Calculated properties

acid dissociation [Cd(H2PO4)(H2O)5]⁺ ⇌ [Cd(HPO4)(H2O)5] + H⁺ in water, ligand, in any protonation state: phosphate; DLPNO-CCSD(T)/CBS//B3LYP-D4 plus ωB97M-V/SMD solvation with no outer waters and a literature proton hydration energy (remark: the same calculation in ωB97M-V/SMD missed its lab check; the method's mean absolute error on like measurements is 4.4 log units); pK_a at 25 °C 8.2
reaction [SnF2(OH)2(H2O)2](aq) ⇌ [SnF2(OH)3(H2O)]⁻(aq) + H⁺(aq); PBE0-D3(BJ)/SMD//B3LYP-D4 with 12 explicit outer waters (remark: the same calculation in ωB97M-V/SMD missed its lab check; the method's mean absolute error on like measurements is 2.2 log units); pK_a at 25 °C 4.0
reaction [VO(O2)(OH)2]⁻(aq) ⇌ [VO2(O2)(OH)]²⁻(aq) + H⁺(aq), ligand, in any protonation state: peroxide; LC-ωPBE-D3(BJ)/SMD//B3LYP-D4 with no outer waters and a literature proton hydration energy (remark: the same calculation in ωB97M-V/SMD missed its lab check; the method's mean absolute error on like measurements is 4.1 log units); pK_a at 25 °C 12.9
the aqueous equilibrium [CeO(H2O)6]²⁺ ⇌ [Ce(OH)3(H2O)4]⁺ + H⁺; r2SCAN-D4/SMD//B3LYP-D4 with 12 explicit outer waters (remark: the same calculation in ωB97M-V/SMD missed its lab check; the method's mean absolute error on like measurements is 2.6 log units); pK_a at 25 °C 0.7
aqueous equilibrium [MoOCl(OH)3(H2O)]⁻ ⇌ [MoO2Cl(OH)2]²⁻ + H2O + H⁺; LC-ωPBE-D3(BJ)/SMD//B3LYP-D4 with no outer waters and a literature proton hydration energy (remark: the same calculation in ωB97M-V/SMD missed its lab check; the method's mean absolute error on like measurements is 4.1 log units); pK_a at 25 °C 15.6
aqueous equilibrium [CoCl3(H2O)3]⁻ ⇌ [CoCl3(OH)]²⁻ + 2 H2O + H⁺; LC-ωPBE-D3(BJ)/SMD//B3LYP-D4 with no outer waters and a literature proton hydration energy (remark: the same calculation in ωB97M-V/SMD missed its lab check; the method's mean absolute error on like measurements is 4.1 log units); pK_a at 25 °C 6.3
the aqueous equilibrium C7H6O2 ⇌ C7H5O2⁻ + H⁺, ligand, in any protonation state: benzoate; ωB97M-V/SMD//B3LYP-D4 with 12 explicit outer waters (remark: the method's mean absolute error on like measurements is 1.1 log units); pK_a at 25 °C 3.9; Δ_rG° at 25 °C 22.2 kJ/mol
the aqueous equilibrium [Ni(C6H5O2)(H2O)4]⁺ ⇌ [Ni(C6H4O2)(H2O)4] + H⁺, ligand, in any protonation state: catecholate; PBE0-D3(BJ)/SMD//B3LYP-D4 with 12 explicit outer waters (remark: the same calculation in ωB97M-V/SMD missed its lab check; the method's mean absolute error on like measurements is 2.2 log units); pK_a at 25 °C 2.3
aqueous hydrolysis step [Ge(HO2)(OH)4]⁻ + H2O → [Ge(HO2)(OH)5]²⁻ + H⁺, ligand, in any protonation state: peroxide; PBE0-D3(BJ)/SMD//B3LYP-D4 with no outer waters and a literature proton hydration energy (remark: the same calculation in ωB97M-V/SMD missed its lab check; the method's mean absolute error on like measurements is 4.1 log units); pK_a at 25 °C 20.4
reaction [TiCl3(OH)(H2O)2](aq) ⇌ [TiOCl3(H2O)2]⁻(aq) + H⁺(aq); ωB97M-V/SMD//B3LYP-D4 with no outer waters and a literature proton hydration energy (remark: this method missed its lab check; the method's mean absolute error on like measurements is 4.1 log units); pK_a at 25 °C -4.3; Δ_rG° at 25 °C -24.3 kJ/mol
the aqueous equilibrium [In(C5H7O2)(H2O)4]²⁺ ⇌ [In(C5H7O2)(OH)(H2O)3]⁺ + H⁺, ligand, in any protonation state: acetylacetonate; LC-ωPBE-D3(BJ)/SMD//B3LYP-D4 with no outer waters and a literature proton hydration energy (remark: the same calculation in ωB97M-V/SMD missed its lab check; the method's mean absolute error on like measurements is 4.1 log units; a structure keeps a stray imaginary mode); pK_a at 25 °C 2.8
reaction [NbO(O2)(OH)2(H2O)2]⁻(aq) ⇌ [NbO(O2)(OH)3(H2O)]²⁻(aq) + H⁺(aq), ligand, in any protonation state: peroxide; r2SCAN-D4/SMD//B3LYP-D4 with 12 explicit outer waters (remark: the same calculation in ωB97M-V/SMD missed its lab check; the method's mean absolute error on like measurements is 2.6 log units); pK_a at 25 °C 7.5
reaction [Ir(OH)3(H2O)3](aq) ⇌ [Ir(OH)4(H2O)2]⁻(aq) + H⁺(aq); ωB97M-V/SMD//B3LYP-D4 with 12 explicit outer waters plus a DLPNO-CCSD(T) correction found without them (remark: the same calculation in ωB97M-V/SMD missed its lab check; the method's mean absolute error on like measurements is 1.9 log units); pK_a at 25 °C 10.6
acid dissociation [Al(C6H4O2)(H2O)4]⁺ ⇌ [Al(C6H4O2)(OH)(H2O)3] + H⁺ in water, ligand, in any protonation state: catecholate; PBE0-D3(BJ)/SMD//B3LYP-D4 with 12 explicit outer waters (remark: the same calculation in ωB97M-V/SMD missed its lab check; the method's mean absolute error on like measurements is 2.2 log units); pK_a at 25 °C 3.9
reaction [TaF2(OH)4]⁻(aq) ⇌ [TaOF2(OH)3]²⁻(aq) + H⁺(aq); ωB97M-V/SMD//B3LYP-D4 with no outer waters and a literature proton hydration energy (remark: this method missed its lab check; the method's mean absolute error on like measurements is 4.1 log units); pK_a at 25 °C 9.9; Δ_rG° at 25 °C 56.4 kJ/mol
reaction [Ge(C2O4)(OH)2(H2O)2](aq) ⇌ [Ge(C2O4)(OH)3(H2O)]⁻(aq) + H⁺(aq), ligand, in any protonation state: oxalate; ωB97M-V/SMD//B3LYP-D4 with no outer waters and a literature proton hydration energy (remark: this method missed its lab check; the method's mean absolute error on like measurements is 4.1 log units); pK_a at 25 °C -4.6; Δ_rG° at 25 °C -26.4 kJ/mol